Computed values

## gaseous SiO, name: silicon monoxide
G0W0@ωB97X-D3(BJ)//ωB97X-D3(BJ) results
binding energy of the occupied level numbered 1 from the HOMO, degenerate sets counted once: 11.6 eV
binding energy of the occupied level numbered 2 from the HOMO, degenerate sets counted once: 12.1 eV
binding energy of the occupied level numbered 3 from the HOMO, degenerate sets counted once: 15.1 eV

## gaseous GeH2Cl, name: chlorogermyl radical
G0W0@ωB97X-D3(BJ)//ωB97X-D3(BJ) results
remark: not checked against measurements
binding energy of the occupied level numbered 1 from the HOMO, degenerate sets counted once: 9.1 eV
binding energy of the occupied level numbered 2 from the HOMO, degenerate sets counted once: 11.6 eV
binding energy of the occupied level numbered 3 from the HOMO, degenerate sets counted once: 12.0 eV
binding energy of the occupied level numbered 4 from the HOMO, degenerate sets counted once: 12.4 eV
binding energy of the occupied level numbered 5 from the HOMO, degenerate sets counted once: 13.1 eV
binding energy of the occupied level numbered 6 from the HOMO, degenerate sets counted once: 13.3 eV

## gaseous CF2=C=CF2, name: tetrafluoroallene
G0W0@ωB97X-D3(BJ)//ωB97X-D3(BJ) results
binding energy of the occupied level numbered 1 from the HOMO, degenerate sets counted once: 11.2 eV
binding energy of the occupied level numbered 2 from the HOMO, degenerate sets counted once: 16.2 eV
binding energy of the occupied level numbered 3 from the HOMO, degenerate sets counted once: 16.6 eV
binding energy of the occupied level numbered 4 from the HOMO, degenerate sets counted once: 17.2 eV
binding energy of the occupied level numbered 5 from the HOMO, degenerate sets counted once: 18.8 eV

## gaseous TiCl3I, name: trichloroiodotitanium
G0W0@ωB97X-D3(BJ)//ωB97X-D3(BJ) results
remark: not checked against measurements
binding energy of the occupied level numbered 1 from the HOMO, degenerate sets counted once: 10.4 eV
binding energy of the occupied level numbered 2 from the HOMO, degenerate sets counted once: 11.7 eV
binding energy of the occupied level numbered 3 from the HOMO, degenerate sets counted once: 11.9 eV
binding energy of the occupied level numbered 4 from the HOMO, degenerate sets counted once: 12.5 eV
binding energy of the occupied level numbered 5 from the HOMO, degenerate sets counted once: 13.0 eV
binding energy of the occupied level numbered 6 from the HOMO, degenerate sets counted once: 13.5 eV

## gaseous TaClBr3, name: tribromochlorotantalum
G0W0@ωB97X-D3(BJ)//ωB97X-D3(BJ) results
remark: not checked against measurements
binding energy of the occupied level numbered 1 from the HOMO, degenerate sets counted once: 7.3 eV
binding energy of the occupied level numbered 2 from the HOMO, degenerate sets counted once: 10.9 eV
binding energy of the occupied level numbered 3 from the HOMO, degenerate sets counted once: 11.2 eV
binding energy of the occupied level numbered 4 from the HOMO, degenerate sets counted once: 11.8 eV
binding energy of the occupied level numbered 5 from the HOMO, degenerate sets counted once: 12.1 eV
binding energy of the occupied level numbered 6 from the HOMO, degenerate sets counted once: 12.5 eV

## gaseous GeH(SiH3), name: hydrido(silyl)germanium
G0W0@ωB97X-D3(BJ)//ωB97X-D3(BJ) results
binding energy of the occupied level numbered 1 from the HOMO, degenerate sets counted once: 8.8 eV
binding energy of the occupied level numbered 2 from the HOMO, degenerate sets counted once: 10.7 eV
binding energy of the occupied level numbered 3 from the HOMO, degenerate sets counted once: 12.5 eV
binding energy of the occupied level numbered 4 from the HOMO, degenerate sets counted once: 16.2 eV
binding energy of the occupied level numbered 5 from the HOMO, degenerate sets counted once: 18.3 eV

## gaseous Ru(allyl)Cl(CO)2, name: (allyl)dicarbonylchlororuthenium
G0W0@ωB97X-D3(BJ)//ωB97X-D3(BJ) results
remark: not checked against measurements
binding energy of the occupied level numbered 1 from the HOMO, degenerate sets counted once: 9.1 eV
binding energy of the occupied level numbered 2 from the HOMO, degenerate sets counted once: 9.6 eV
binding energy of the occupied level numbered 3 from the HOMO, degenerate sets counted once: 10.2 eV
binding energy of the occupied level numbered 4 from the HOMO, degenerate sets counted once: 10.8 eV
binding energy of the occupied level numbered 5 from the HOMO, degenerate sets counted once: 11.0 eV
binding energy of the occupied level numbered 6 from the HOMO, degenerate sets counted once: 11.5 eV

## gaseous SnMe3Cl, name: chlorotrimethyltin
G0W0@ωB97X-D3(BJ)//ωB97X-D3(BJ) results
binding energy of the occupied level numbered 1 from the HOMO, degenerate sets counted once: 10.4 eV

## gaseous Co(CF3)(CO)3, name: tricarbonyl(trifluoromethyl)cobalt
G0W0@ωB97X-D3(BJ)//ωB97X-D3(BJ) results
remark: not checked against measurements; a ground state's spin is unsure
binding energy of the occupied level numbered 1 from the HOMO, degenerate sets counted once: 8.4 eV
binding energy of the occupied level numbered 2 from the HOMO, degenerate sets counted once: 9.0 eV
binding energy of the occupied level numbered 3 from the HOMO, degenerate sets counted once: 10.2 eV
binding energy of the occupied level numbered 4 from the HOMO, degenerate sets counted once: 10.8 eV
binding energy of the occupied level numbered 5 from the HOMO, degenerate sets counted once: 14.3 eV
binding energy of the occupied level numbered 6 from the HOMO, degenerate sets counted once: 14.7 eV

## gaseous GeMe(NH2)2, name: diamido(methyl)germanium
G0W0@ωB97X-D3(BJ)//ωB97X-D3(BJ) results
remark: not checked against measurements
binding energy of the occupied level numbered 1 from the HOMO, degenerate sets counted once: 7.2 eV
binding energy of the occupied level numbered 2 from the HOMO, degenerate sets counted once: 9.5 eV
binding energy of the occupied level numbered 3 from the HOMO, degenerate sets counted once: 10.0 eV
binding energy of the occupied level numbered 4 from the HOMO, degenerate sets counted once: 10.3 eV
binding energy of the occupied level numbered 5 from the HOMO, degenerate sets counted once: 11.0 eV
binding energy of the occupied level numbered 6 from the HOMO, degenerate sets counted once: 11.3 eV

## gaseous AuBr, name: gold monobromide
G0W0@ωB97X-D3(BJ)//ωB97X-D3(BJ) results
remark: not checked against measurements
binding energy of the occupied level numbered 1 from the HOMO, degenerate sets counted once: 9.8 eV
binding energy of the occupied level numbered 2 from the HOMO, degenerate sets counted once: 10.5 eV
binding energy of the occupied level numbered 3 from the HOMO, degenerate sets counted once: 11.9 eV
binding energy of the occupied level numbered 4 from the HOMO, degenerate sets counted once: 12.7 eV
binding energy of the occupied level numbered 5 from the HOMO, degenerate sets counted once: 13.3 eV
binding energy of the occupied level numbered 6 from the HOMO, degenerate sets counted once: 23.3 eV

## gaseous ReS2, name: rhenium disulfide
G0W0@ωB97X-D3(BJ)//ωB97X-D3(BJ) results
remark: not checked against measurements
binding energy of the occupied level numbered 1 from the HOMO, degenerate sets counted once: 8.8 eV
binding energy of the occupied level numbered 2 from the HOMO, degenerate sets counted once: 9.2 eV
binding energy of the occupied level numbered 3 from the HOMO, degenerate sets counted once: 9.9 eV
binding energy of the occupied level numbered 4 from the HOMO, degenerate sets counted once: 10.1 eV
binding energy of the occupied level numbered 5 from the HOMO, degenerate sets counted once: 10.4 eV
binding energy of the occupied level numbered 6 from the HOMO, degenerate sets counted once: 10.7 eV

## gaseous GeMe3(NCO), name: (isocyanato)trimethylgermane
G0W0@ωB97X-D3(BJ)//ωB97X-D3(BJ) results
binding energy of the occupied level numbered 1 from the HOMO, degenerate sets counted once: 10.4 eV
binding energy of the occupied level numbered 2 from the HOMO, degenerate sets counted once: 11.6 eV
binding energy of the occupied level numbered 3 from the HOMO, degenerate sets counted once: 13.9 eV
binding energy of the occupied level numbered 4 from the HOMO, degenerate sets counted once: 14.3 eV
binding energy of the occupied level numbered 5 from the HOMO, degenerate sets counted once: 14.8 eV
binding energy of the occupied level numbered 6 from the HOMO, degenerate sets counted once: 15.2 eV

## gaseous CaMe2, name: dimethylcalcium
G0W0@ωB97X-D3(BJ)//ωB97X-D3(BJ) results
binding energy of the occupied level numbered 1 from the HOMO, degenerate sets counted once: 7.6 eV

## gaseous HfCl3(OSiMe3), name: trichloro(trimethylsiloxo)hafnium
G0W0@ωB97X-D3(BJ)//ωB97X-D3(BJ) results
remark: not checked against measurements
binding energy of the occupied level numbered 1 from the HOMO, degenerate sets counted once: 11.1 eV
binding energy of the occupied level numbered 2 from the HOMO, degenerate sets counted once: 11.7 eV
binding energy of the occupied level numbered 3 from the HOMO, degenerate sets counted once: 12.0 eV
binding energy of the occupied level numbered 4 from the HOMO, degenerate sets counted once: 12.4 eV
binding energy of the occupied level numbered 5 from the HOMO, degenerate sets counted once: 13.0 eV
binding energy of the occupied level numbered 6 from the HOMO, degenerate sets counted once: 13.4 eV

## gaseous SnH2Et2, name: diethyldihydridotin
G0W0@ωB97X-D3(BJ)//ωB97X-D3(BJ) results
binding energy of the occupied level numbered 1 from the HOMO, degenerate sets counted once: 9.7 eV